{"formula": "ZnF2(110) carrying one additional ZnF2 formula unit", "case": "reaction Zn* + 2 F* + Al(CH3)3(g) → ZnF(CH3)(g) + AlF(CH3)2(g) at the added Zn atom (originally bonded to 5 F), 1.65 nm² cell", "xc": "r²SCAN+rVV10", "remark": "this method missed its lab check on which materials etch", "overall reaction energy per atom removed [eV]": 1.01}
{"formula": "surface site with coordination number 5 on α-AlF3(01-12)", "case": "reaction Al* + 3 F* + 2 HNMe2(g) → Al vacancy + AlF(NMe2)2(g) + 2 HF(g) at a top Al atom (originally bonded to 5 F), 1.92 nm² cell", "xc": "ωB97M-V//r²SCAN+rVV10", "remark": "r2SCAN+rVV10 missed its lab check on which materials etch", "overall reaction energy per atom removed [eV]": 7.42}
{"formula": "Cl-covered monoclinic HfO2(-111), 9.2 Cl atoms/nm²", "case": "reaction Hf* + 4 Cl* + HI(g) → Hf vacancy + HfCl3I(g) + HCl(g) at a top Hf atom (originally bonded to 4 O and 3 Cl), 1.31 nm² cell", "xc": "HSE06-D3(BJ)//r²SCAN+rVV10", "remark": "r2SCAN+rVV10 missed its lab check on which materials etch; includes the strain of a crowded layer; may include a rearrangement of the surface", "overall reaction energy per atom removed [eV]": 1.97}
{"formula": "β-ZrF4 (-111) facet", "case": "reaction Zr* + 4 F* + HCOOH(g) → Zr vacancy + ZrF3(HCOO)(g) + HF(g) at a top Zr atom (originally bonded to 6 F), 1.80 nm² cell", "xc": "r²SCAN+rVV10", "remark": "this method missed its lab check on which materials etch", "overall reaction energy per atom removed [eV]": 2.96}
{"formula": "fluorine-terminated m-HfO2(-111) with a F surface density of 18.3 nm⁻²", "case": "reaction Hf* + 4 F* + 2 NH3(g) → Hf vacancy + HfF4(NH3)2(g) at a top Hf atom (originally bonded to already come out onto the surface, 6.3 Å from its site, and has 6 F), in a rebuilt form of the surface, 1.31 nm² cell", "xc": "rev-vdW-DF2//r²SCAN+rVV10", "remark": "not checked against measurements; the surface has many rebuilt forms, and lower ones may exist; the surface is metastable, as it has a lower form", "overall reaction energy per atom removed [eV]": 0.47}
{"formula": "InF3(01-12)", "case": "reaction In* + 3 F* + 2 Hacac(g) → In vacancy + InF(acac)2(g) + 2 HF(g) at a top In atom (originally bonded to 6 F), 1.17 nm² cell", "xc": "RPBE//r²SCAN+rVV10", "remark": "r2SCAN+rVV10 missed its lab check on which materials etch", "overall reaction energy per atom removed [eV]": 2.65}
{"formula": "bare MgO(100)", "case": "reaction Mg* + 2 Hacac(g) → Mg vacancy holding 2 H + Mg(acac)2(g) at a top Mg atom (originally bonded to 5 O), 1.41 nm² cell", "xc": "HSE06-D3(BJ)//r²SCAN+rVV10", "remark": "r2SCAN+rVV10 missed its lab check on which materials etch", "overall reaction energy per atom removed [eV]": 0.18}
{"formula": "amorphous Al2O3 at zero adsorbate coverage", "case": "reaction Al* + 3 Hacnac(g) → Al vacancy holding 3 H + Al(acnac)3(g) (acnac = 4-iminopent-2-en-2-olate) at a top Al atom (originally bonded to 3 O), 1.11 nm² cell", "xc": "HSE06-D3(BJ)//r²SCAN+rVV10", "remark": "r2SCAN+rVV10 missed its lab check on which materials etch; one patch of a glass that a learned potential made", "overall reaction energy per atom removed [eV]": -2.91}
{"formula": "bulk NiCl2 crystal", "sg": "R-3m", "case": "etch reaction NiCl2(s) + 2 H(Me2amd)(g) → Ni(Me2amd)2(g) + 2 HCl(g) (Me2amd = N,N'-dimethylacetamidinate)", "xc": "RPBE//r²SCAN+rVV10", "remark": "only r2SCAN+rVV10 has a lab check's verdict", "overall reaction energy per atom removed [eV]": 1.41}
{"formula": "bulk MgF2 crystal", "sg": "P42/mnm", "case": "etch reaction MgF2(s) + HNMe2(g) → MgF(NMe2)(g) + HF(g)", "xc": "rev-vdW-DF2//r²SCAN+rVV10", "remark": "only r2SCAN+rVV10 has a lab check's verdict", "overall reaction energy per atom removed [eV]": 5.22}
{"formula": "bulk In2O3 crystal", "sg": "Ia-3", "case": "etch reaction 1/2 In2O3(s) + 3 HCOOH(g) → In(HCOO)3(g) + 1.5 H2O(g)", "xc": "HSE06-D3(BJ)//r²SCAN+rVV10", "remark": "only r2SCAN+rVV10 has a lab check's verdict", "overall reaction energy per atom removed [eV]": 0.42}
{"formula": "fluorinated (10-10) facet of wurtzite-phase ZnO carrying 11.9 F per square nanometre", "case": "reaction Zn* + 2 F* + PEt3(g) → Zn vacancy + ZnF2(PEt3)(g) at a top Zn atom (originally bonded to 4 F and 1 O), 1.34 nm² cell", "xc": "rev-vdW-DF2//r²SCAN+rVV10", "remark": "not checked against measurements; the surface is metastable, as it has a lower form", "overall reaction energy per atom removed [eV]": 1.14}